First-principles data

DD-r2SCANH with spin-orbit coupling run on Lu2Hf4O11 (space group Cm) finished: theoretical VBM–CBM gap = 6.13 eV
r2SCAN run on MgBe2S4 (space group P2_1/c) finished: formation energy from the elements = -1.11 eV per atom
r2SCAN+rVV10 run on tetragonal EuVO4 (space group I4_1/amd) (remark: the magnetic order is undecided) finished: maximum local moment m_max = 5.92 μ_B, magnetic polarization J = 0.85 T, ferromagnetic stabilization energy relative to the lowest competing magnetic order = 0.0 meV per magnetic atom
r2SCAN+D3 run on Ca(ClO4)2·4H2O (space group P-1) finished: magnetic moment = 0.00 μ_B/atom
r2SCAN+rVV10 run on KBaBiSnTe5 (space group Cmc2_1) finished: modulus of elasticity in shear = 11.9 GPa, Young's modulus E = 30.7 GPa
G0W0@r2SCAN run on Cs3TaS4 (space group I-43m) finished: theoretical smallest vertical QP gap minus fundamental QP gap (G₀W₀ without e–h interaction) = 0.00 eV
r2SCAN+U fit to orders run on Ga3MoO6 (space group R-3), transition: Néel finished: mean-field Néel temperature T_N from energy mapping = 1862 K, Curie-Weiss temperature from energy mapping = -1923 K, magnon bandwidth W from a fit to the energies of magnetic configurations = 318 meV, spin-wave velocity v_sw from exchange constants fitted to different magnetic orders = 99.9 km/s
r2SCAN run on YSn (space group I4_1/amd) finished: formation energy from the elements = -0.84 eV per atom
r2SCAN run on Fe3PdAs4 (space group P2_1/m) finished: magnetic moment = 0.00 μ_B/atom
PBE run on Mn2TaO6 (space group P42/mnm) finished: maximum local moment m_max = 2.48 μ_B, magnetic polarization J = 0.00 T, Fermi-level spin polarization magnitude = 0.0 %, ferromagnetic stabilization energy relative to the lowest competing magnetic order = -93 meV per magnetic atom
r2SCAN run on Fe3CuBe2Si2 (space group P-4m2) finished: ρ = 6.30 g/cc, energy above the convex hull of competing phases = 67 meV atom⁻¹, cohesive energy = 4.51 eV per atom, density of states at the Fermi level = 0.30 per eV per atom
HSEsol run on CsPd2Se2 (space group R-3m) finished: atomic volume = 27.9 Å³/atom
r2SCAN run on Y4AuHg3 (space group P4/mmm) finished: B_0 = 78 GPa
r2SCAN run on RuIrO4 (space group I4_1md) finished: ρ = 9.38 g/cc, cohesive energy = 5.21 eV per atom, density of states at the Fermi level = 0.226 per eV per atom
PBE run on ArAl2F6 (space group Fd-3m) finished: magnetic moment = 0.00 μ_B/atom
r2SCAN+U run on Na2MnCl6 (space group P2_1/c) finished: current spin polarization P (maximized over direction) = 0.0 %, maximum altermagnetic splitting ΔE_max = 0.00 eV, average AM spin splitting = 0.000 eV, energy of the lowest non-altermagnetic order relative to the lowest altermagnetic order = -2.8 meV per magnetic atom
r2SCAN+U run on Rb4MnF6 (space group I4/mmm) finished: maximum local moment m_max = 4.21 μ_B, magnetic polarization J = 0.00 T, ferromagnetic stabilization energy relative to the lowest competing magnetic order = -25 meV per magnetic atom
r2SCAN run on BaLu2MgO5 (space group Immm) finished: ρ = 8.26 g/cc, energy above the convex hull of competing phases = 34 meV atom⁻¹, cohesive energy = 6.37 eV per atom
PBE run on SrFeH8 (space group Cmcm), no spin finished: formation energy from the elements = -0.20 eV per atom
r2SCAN run on NbRe2B (space group Pnma) finished: formation energy from the elements = -0.43 eV per atom
r2SCAN run on Li2Fe4GeAs3 (space group P4mm) finished: formation energy from the elements = -0.16 eV per atom
HSE06 run on BaCuO2 (space group Cmcm) finished: atomic volume = 16.3 Å³/atom
r2SCAN run on MgGeB2O6 (space group C2/c) finished: atomic volume = 8.1 Å³/atom
PBE run on Cs2AgMnCl6 (space group I4/mmm) finished: atomic volume = 29.6 Å³/atom